First-principles data

| formula | space group | method | calculated direct gap E_g,dir [eV] |
|---|---|---|---|
| LiBS2 | R3m, no. 160 | vdW-DF | 0.934 |